Simulation summary

When the dissociation of adsorbed PO into adsorbed O and P on the Ni-terminated δ-Ni2Si(100) surface (lattice parameters b < a < c) is calculated with rev-vdW-DF2, the TS O···P distance (bond cleavage) is 2.17 Å, the imaginary frequency of the transition state (magnitude, rigid slab) is 140 1/cm, the q_Bader(ads) at the TS is -1.21 e and the ΔE_ZPE‡ for the forward reaction is -0.01 eV.

We ran r2SCAN on O interstitial at the perfect 60° dislocation in cubic Si in Fd-3m, No. 227 (Burgers vector 1/2⟨110⟩, line along ⟨110⟩, glide plane (111), core structure: glide set, with a 5/7 ring and its core atoms paired along the line, one defect per 15.4 Å of line) (remark: this method missed its lab check; the clean dislocation would itself be charged) and found that its defect–dislocation binding energy for q = 0, positive for attraction is 1.44 eV.

When interstitial H in amorphous In-Ga oxide (In:Ga = 3:1) (180-atom sample no. 3) is calculated with HISS (remark: a learned potential made the glass; the activation energy is too high, to judge by measurements), the effective long-range hopping barrier with the deepest site as energy zero, charge +1 is 1.43 eV.

When the aqueous conversion of [Zn(C10H12N2O8)]²⁻ (distorted octahedral, singlet, ligand bound by 2 amine N and 4 carboxyl O) to [Zn(C10H12N2O8)(H2O)]²⁻ (octahedral, singlet, ligand bound by 2 amine N and 3 carboxyl O) (balanced by liquid water; ligand, in any protonation state: ethylenediaminetetraacetate) is calculated with r²SCAN-D4/SMD//B3LYP-D4 with no outer waters (remark: not checked against measurements), the standard free energy change ΔG° at 25 °C is 11.3 kJ mol⁻¹.